Q: What does HSE06-D3//r2SCAN+rVV10 give for ClF3 on amorphous Al2O3 with 7.2 OH/nm² (coverage 0.90 per nm², reacted: split into OFCl (with O from the surface, unbound) and 2 × F (on Al), 2 Cl-F bonds opened) (remark: not checked against measurements; one small patch, and a learned potential made the glass; the surface is metastable, as it has a lower form; other products may be lower)?
A: The adsorption energy with surface reaction, referenced to the gas-phase molecule (exothermic negative) is -2.44 eV.

Q: What does B3LYP-D4/C-PCM with no outer waters give for the singly charged NH2O anion in the aqueous phase (singlet; ligand, in any protonation state: hydroxylamine)?
A: The length of the N–H bond to the most positive H atom is 1.028 Å and the ZPE is 69.8 kJ mol⁻¹.

Q: What does DFT-r2SCAN give for an In atom (bonded to 5 O; 2.54 Å from the defect) at an O vacancy holding two H (charge +2; as one H on metal and a hydroxyl; the missing O was bonded to 3 In and 1 Zn; nearest metals Zn at 2.1 Å, In at 2.1 Å, In at 2.2 Å, In at 2.7 Å and Zn at 2.8 Å) in amorphous indium-zinc oxide (1:3 In:Zn) (remark: such values missed their lab check, which had only other elements; a learned potential made the glass)?
A: The ¹¹⁵In nuclear quadrupole coupling constant (C_Q) is 144 MHz and the EFG tensor asymmetry is 0.60.

Q: What does LAK on r2SCAN geometries give for an In atom (bonded to 5 O; 3.74 Å from the defect) at an O vacancy (charge +2; the missing O was bonded to 1 In and 3 Zn; nearest metals Zn at 2.0 Å, In at 2.3 Å, Zn at 2.4 Å, Zn at 2.5 Å and In at 3.6 Å) in amorphous In-Ga-Zn oxide (In:Ga:Zn = 5:1:6) (remark: such values missed their lab check, which had only other elements; a learned potential made the glass)?
A: The ¹¹⁵In nuclear quadrupole coupling constant (C_Q) is 101 MHz.

Task: estimate the CCSD(T)//ωB97X-D3(BJ) result for the Ni(CO)2 + CO dissociation channel of the isolated Ni(CO)3 molecule (remark: not checked against measurements).
Answer: D_0 1.44 eV

Task: estimate the ωB97M-V//ωB97X-D3(BJ) result for the gas-phase dissociative electron attachment e⁻ + RuCpEt(CO)2 → RuEt(CO)2⁻ + Cp (remark: not checked against measurements).
Answer: thermodynamic threshold energy at 0 K 2.24 eV

Task: estimate the PBE0-D3(BJ)//ωB97X-D3(BJ) result for the gas-phase dissociation Pt(MeCp) → Pt + MeCp (remark: not checked against measurements; a ground state's spin is unsure).
Answer: D_0 2.62 eV

Task: estimate the LAK + Landauer transport result for Sn at the Σ3 (111)[1-10] symmetric tilt grain boundary in bcc Mo (substituting for Mo, 5.82 solute atoms per nm²) (remark: the same calculation in r2SCAN missed its lab check on pure metals' clean boundaries; may not be converged).
Answer: RA_doped − RA_clean 1.31 fΩ m², area-specific resistance 2.11 fΩ m², R̄ 71.0 % and ballistic Landauer conductance per unit area 0.3362 ×10¹⁵ S/m²

Task: estimate the transition-state theory with Eckart tunneling on r2SCAN-D4//ωB97X-D3(BJ) result for the gas-phase reaction HfCpCl3 + Si(OH)(NH2)3 → Hf(OSi(NH2)3)Cl3 + CpH (second reactant: a molecular model of a silanol on nitride; surface modeled: silicon nitride) (remark: not checked against measurements; another of the model's groups binds in the highest saddle, which may lie too low).
Answer: decadic logarithm of the reaction rate constant in cm³ per molecule per second at 100 °C in the high-pressure limit -17.9, decadic logarithm of the reaction rate constant in cm³ per molecule per second at 200 °C in the high-pressure limit -17.8, decadic logarithm of the reaction rate constant in cm³ per molecule per second at 300 °C in the high-pressure limit -17.7 and decadic logarithm of the reaction rate constant in cm³ per molecule per second at 400 °C in the high-pressure limit -17.6

Task: estimate the harmonic transition-state theory on rev-vdW-DF2 result for N2H4* → NH2NH* + H* on Rh(111) precovered with 4.0 NH/nm² (cell cross-section 1.01 nm^2) (remark: this method missed its lab check on clean surfaces' barriers).
Answer: log10 of the rate constant of the forward reaction in s⁻¹ at 200 °C 5.5, log10 of the rate constant of the forward reaction in s⁻¹ at 300 °C 6.7, log10 of the rate constant of the forward reaction in s⁻¹ at 400 °C 7.5 and log10 of the site-normalized backward rate constant in s⁻¹ at unit coverages, 300 °C 4.7

Task: estimate the LAK on r2SCAN geometries result for an In atom (bonded to 5 O; to 6 O without the defect; 2.87 Å from the defect) at an O vacancy holding one H (charge -1; as H on metal; the missing O was bonded to 2 In and 1 Ga; nearest metals In at 1.6 Å, In at 2.0 Å, In at 2.9 Å, In at 3.5 Å and Ga at 3.5 Å) in amorphous InGaZnO4 with a low mass density of 5.24 g cm⁻³ (remark: such values missed their lab check, which had only other elements; a learned potential made the glass; metals trap two of the electrons, and in HSE06 such forms are almost never as stable as charge +1).
Answer: ¹¹⁵In nuclear quadrupole coupling constant (C_Q) 397 MHz

Task: estimate the ωB97M-V//PBE0-D3(BJ) result for the gas-phase reaction TiCl(OiPr)3 → TiCl(OiPr)2 + OiPr (remark: not checked against measurements; unsure, as CCSD(T) disagrees).
Answer: bond dissociation enthalpy at 298 K 387.1 kJ mol⁻¹, G(products) − G(reactants) at 298 K and 1 bar 329 kJ mol⁻¹, G(products) − G(reactants) at 500 K and 1 bar 287 kJ mol⁻¹ and G(products) − G(reactants) at 700 K and 1 bar 245 kJ mol⁻¹

Task: estimate the ωB97M-V/SMD//B3LYP-D4 result for the third transition state in the aqueous cleavage of the Si-N bond of Si(NH2)3-NHSiH3 (a cluster model of silicon nitride) by water (helped by H2SO4) (3 further explicit waters, etchant at 1 mol/L, its parts already together, associative path; at this point: H transfer).
Answer: Si-N Wiberg bond order (bond to the leaving group) 0.79, net atomic charge of the silicon centre from intrinsic atomic orbitals 1.75 e and IAO partial charge of the leaving nitrogen atom -1.18 e

Q: What does DFT-HSE06 give for polar orthorhombic HfO2 (space group 29) with cation-site Sr at 6.25% and compensating O vacancies on 3.12% of the O sublattice (stress-free, Hf30Sr2O62 SQS supercell, one configuration) (remark: not checked against measurements)?
A: The Hill average of the bulk modulus, KH is 196 GPa and the Hill-averaged shear modulus is 101 GPa.

Task: estimate the B2GP-PLYP-D3(BJ)//ωB97X-D3(BJ) result for the gas-phase dissociative ionization e⁻ + RuI2(CO)4 → RuI2(CO)3⁺ (rearranged) + CO + 2 e⁻ (remark: not checked against measurements).
Answer: thermodynamic threshold energy at 0 K 9.60 eV

Task: estimate the HSEsol result for Zn on Si's site in Si2N2O in Cmc21 (in its lowest form at each charge) (remark: not checked against measurements).
Answer: Ω_rel for q = -1 with EF at the valence-band maximum 11.1 Å³ and relaxation volume of the defect with charge -1, electron chemical potential at the CBM 1.7 Å³

Task: estimate the HSE06 on r2SCAN geometries result for a Ga atom (neighbours O at 1.87, 1.88, 1.88, 1.99 and 2.07 Å; nearest metal Ga at 2.86 Å; 2.16 Å from the defect) at an O vacancy (charge +1; the missing O was bonded to 4 Ga; nearest metals Ga at 1.8 Å, Ga at 2.2 Å, Ga at 2.2 Å, Ga at 2.3 Å and Ga at 3.4 Å) in Ga2O3 in the amorphous state (remark: a learned potential made the glass; this form is never the stable one in HSE06).
Answer: s-projected atomic spin population (PAW sphere) 0.002 electrons, p-projected spin density integrated over the atomic PAW sphere 0.002 electrons and d contribution to the atomic spin moment inside the PAW sphere 0.003 electrons

Q: What does LDA on r2SCAN+rVV10 geometries give for an m-Hf0.5Zr0.5O2 (111) slab in vacuum (P21/c, 5 cation layers) (layered Hf/Zr ordering, 4 adsorbed HF per face, 49 Å² surface cell) (remark: not checked against measurements; sensitive to the arrangement of H)?
A: The abs(E_vac(top face) − E_vac(bottom face)) is 0.05 eV.

Q: What does DFT-r2SCAN give for vacancy-mediated migration of silver in nickel monosilicide (NiSi) in Pnma, orthorhombic (Si sublattice, paired with V_Si, lattice parameters b < a < c) (remark: not checked against measurements; an upper bound; activation energies built on it missed their lab check)?
A: The diffusion barrier along [010] is 1.36 eV, the upper-bound activation energy for migration in three dimensions is 1.61 eV and the highest transition-state energy among the impurity hops, referenced to the ground-state impurity–vacancy complex is 0.32 eV.

Q: What does r2SCAN-D4//ωB97X-D3(BJ) give for the gas-phase dissociative electron attachment e⁻ + SiH(NMe2)3 → Si(NMe2)3⁻ + H (remark: not checked against measurements)?
A: The thermodynamic threshold energy at 0 K is 2.89 eV.

Task: estimate the PBE0-D3(BJ)//ωB97X-D3(BJ) result for e + ZrCl3 → Cl + ZrCl2+ + 2e (dissociative ionization, gas phase) (remark: not checked against measurements).
Answer: thermodynamic threshold energy at 0 K 12.44 eV

Task: estimate the DFT-HSE06 result for lanthanum- and scandium-doped Pca2_1 Hf0.5Zr0.5O2 with the two dopants on 6.25% and 6.25% of the cation sites respectively and 3.12% of the O sites vacant for charge compensation (at zero stress, single quasirandom Hf14Zr14La2Sc2O62 supercell without domain walls, tensor axes: 1 long axis, 3 along P (P = 0 in fluorite)) (remark: not checked against measurements; the polar phase is strongly distorted).
Answer: elastic stiffness coefficient c44 (Voigt notation) 72 GPa, elastic stiffness coefficient c55 (Voigt notation) 52 GPa and elastic stiffness coefficient c66 (Voigt notation) 87 GPa

Task: estimate the CCSD(T)//ωB97X-D3(BJ) result for gaseous ScH2 (name: scandium dihydride) (remark: not checked against measurements; a ground state's spin is unsure).
Answer: adiabatic ionization energy (AIE) 6.70 eV

Task: estimate the r2SCAN ΔSCF result for an In atom (neighbours O at 2.08, 2.12, 2.18, 2.20, 2.23 and 2.37 Å; nearest metal Zn at 3.15 Å; 2.9 Å from the defect) at interstitial H (charge +1; as a hydroxyl; nearest metals In at 2.4 Å, In at 2.8 Å, In at 2.8 Å, In at 2.9 Å and Ga at 3.0 Å) in amorphous In-Ga-Zn oxide (In:Ga:Zn = 4:1:1) (remark: not checked against measurements; a learned potential made the glass; without the cell's charged background, about 0.2 eV higher per unit of positive charge).
Answer: EB(In 3d) − ⟨EB(In 3d, defect-free film)⟩ -0.14 eV